First-principles data

[DFT (r2SCAN)] Sm2WSiO8 [I-4] (remark: 4f levels left out): calculated electronic band gap = 3.28 eV
[linear response in PBEsol] Li3MgPb4 [Im-3m]: total EPC strength = 0.85